[HSE06 on r2SCAN+rVV10 geometries] gadolinium-doped Hf0.75Zr0.25O2, antipolar orthorhombic phase (Pbca), 12.5% of cation sites doped, 3.12% of oxygen sites vacant as compensation, σ = 0, single SQS configuration, Hf21Zr7Gd4O62 (remark: not checked against measurements; 4f levels left out): HOMO offset relative to the polar orthorhombic Pca2_1 phase, with levels aligned at the anions = -0.06 eV, conduction band minimum relative to that of the polar Pca21 phase (aligned at the anions) = -0.05 eV